DFT results

[RPBE + harmonic transition-state theory on rescaled r²SCAN geometries and vibrations] TiN (Fm-3m), He diffusing interstitially (remark: not checked against measurements; most of the impurity would be trapped at vacancies, so a measured diffusivity would be lower): log10 of the diffusivity in m²/s (100 °C) = -15.6, log10 of the diffusivity in m²/s (400 °C) = -11.4, log10 of the diffusivity in m²/s (800 °C) = -9.4, activation energy of diffusion (Arrhenius slope at 400 °C) = 0.70 eV, log10 of the diffusion prefactor D0 in m²/s (400 °C) = -6.1
[RPBE + harmonic transition-state theory on rescaled r²SCAN geometries and vibrations] an extra O atom in amorphous W2N, mean over cells, no tunneling (remark: not checked against measurements; a cell of the glass isn't fully settled; one hop may have a higher saddle; for H in metallic glasses such barriers are mostly above the measured ones; a learned potential made the glass; may be off by several orders of magnitude): log10 of the diffusivity in m²/s (25 °C) = -47.0, log10 of the diffusivity in m²/s (100 °C) = -38.9, log10 of the diffusivity in m²/s (400 °C) = -24.5
[r²SCAN+rVV10 + harmonic transition-state theory on rescaled r²SCAN geometries and vibrations] IrO2 (P4_2/mnm), F diffusing interstitially, along the slowest direction, in the (001) plane (remark: not checked against measurements; most of the impurity would be trapped at vacancies, so a measured diffusivity would be lower): log10 of the diffusivity in m²/s (100 °C) = -37.3, log10 of the diffusivity in m²/s (400 °C) = -23.4, log10 of the diffusivity in m²/s (800 °C) = -17.0, activation energy of diffusion (Arrhenius slope at 400 °C) = 2.31 eV, log10 of the diffusion prefactor D0 in m²/s (400 °C) = -6.1
[r²SCAN + harmonic transition-state theory] W (Pm-3n), O diffusing interstitially (remark: this method missed its lab check on diffusivities): log10 of the diffusivity in m²/s (100 °C) = -22.5, log10 of the diffusivity in m²/s (400 °C) = -15.3, log10 of the diffusivity in m²/s (800 °C) = -12.0, activation energy of diffusion (Arrhenius slope at 400 °C) = 1.19 eV, log10 of the diffusion prefactor D0 in m²/s (400 °C) = -6.4
[r²SCAN+rVV10 + harmonic transition-state theory on rescaled r²SCAN geometries and vibrations] IrAl (Pm-3m), N diffusing interstitially (remark: not checked against measurements; the real crystal is probably full of vacancies, unlike this ideal one; most of the impurity would be trapped at vacancies, so a measured diffusivity would be lower): log10 of the diffusivity in m²/s (100 °C) = -14.4, log10 of the diffusivity in m²/s (400 °C) = -11.0, log10 of the diffusivity in m²/s (800 °C) = -9.4, activation energy of diffusion (Arrhenius slope at 400 °C) = 0.57 eV, log10 of the diffusion prefactor D0 in m²/s (400 °C) = -6.7
[PBEsol + harmonic transition-state theory on rescaled r²SCAN geometries and vibrations] RuSi (Pm-3m), C diffusing interstitially (remark: not checked against measurements; most of the impurity would be trapped at vacancies, so a measured diffusivity would be lower): log10 of the diffusivity in m²/s (100 °C) = -27.1, log10 of the diffusivity in m²/s (400 °C) = -17.8, log10 of the diffusivity in m²/s (800 °C) = -13.4, activation energy of diffusion (Arrhenius slope at 400 °C) = 1.56 eV, log10 of the diffusion prefactor D0 in m²/s (400 °C) = -6.1
[PBEsol + harmonic transition-state theory on rescaled r²SCAN geometries and vibrations] Al3Sc (Pm-3m), C diffusing interstitially (remark: not checked against measurements): log10 of the diffusivity in m²/s (100 °C) = -31.1, log10 of the diffusivity in m²/s (400 °C) = -19.6, log10 of the diffusivity in m²/s (800 °C) = -14.4, activation energy of diffusion (Arrhenius slope at 400 °C) = 1.89 eV, log10 of the diffusion prefactor D0 in m²/s (400 °C) = -5.5
[RPBE + harmonic transition-state theory on rescaled r²SCAN geometries and vibrations] TiSi (Pnma), O diffusing interstitially, along [010], the fastest diffusion direction (remark: not checked against measurements; most of the impurity would be trapped at vacancies, so a measured diffusivity would be lower): log10 of the diffusivity in m²/s (100 °C) = -15.0, log10 of the diffusivity in m²/s (400 °C) = -11.3, log10 of the diffusivity in m²/s (800 °C) = -9.6, activation energy of diffusion (Arrhenius slope at 400 °C) = 0.61 eV, log10 of the diffusion prefactor D0 in m²/s (400 °C) = -6.8
[RPBE + harmonic transition-state theory on rescaled r²SCAN geometries and vibrations] added chlorine atom in amorphous Ru50Ta50, averaged over structural models, excluding tunneling (remark: not checked against measurements; a site's energy may be too low, if the glass itself settled; an unconverged hop may be higher; for H in metallic glasses such barriers are mostly above the measured ones; a learned potential made the glass; may be off by several orders of magnitude): log10 of the diffusivity in m²/s (25 °C) = -41.4, log10 of the diffusivity in m²/s (100 °C) = -34.4, log10 of the diffusivity in m²/s (400 °C) = -22.2
[PBEsol + harmonic transition-state theory on rescaled r²SCAN geometries and vibrations] AuAl2 (Fm-3m), N diffusing interstitially (remark: not checked against measurements): log10 of the diffusivity in m²/s (100 °C) = -11.5, log10 of the diffusivity in m²/s (400 °C) = -9.5, log10 of the diffusivity in m²/s (800 °C) = -8.6, activation energy of diffusion (Arrhenius slope at 400 °C) = 0.33 eV, log10 of the diffusion prefactor D0 in m²/s (400 °C) = -7.0
[r²SCAN + harmonic transition-state theory] Ta2N (P-31m), Cl diffusing interstitially, at rest Cl takes a site of N and pushes that atom out, in the slowest direction, along [001] (remark: not checked against measurements; the lowest interstitial has a host atom off its site, which may take a high barrier to reach; the small cell strains the saddle, raising its energy; most of the impurity would be trapped at vacancies, so a measured diffusivity would be lower; reaching this path from the most stable site may cost more): log10 of the diffusivity in m²/s (100 °C) = -32.8, log10 of the diffusivity in m²/s (400 °C) = -21.1, log10 of the diffusivity in m²/s (800 °C) = -15.7, activation energy of diffusion (Arrhenius slope at 400 °C) = 1.93 eV, log10 of the diffusion prefactor D0 in m²/s (400 °C) = -6.6
[RPBE + harmonic transition-state theory on rescaled r²SCAN geometries and vibrations] TiSi2 (Fddd), N diffusing interstitially, a < b < c setting, in the [010] direction, where diffusion is fastest (remark: not checked against measurements): log10 of the diffusivity in m²/s (100 °C) = -17.5, log10 of the diffusivity in m²/s (400 °C) = -12.5, log10 of the diffusivity in m²/s (800 °C) = -10.1, activation energy of diffusion (Arrhenius slope at 400 °C) = 0.83 eV, log10 of the diffusion prefactor D0 in m²/s (400 °C) = -6.2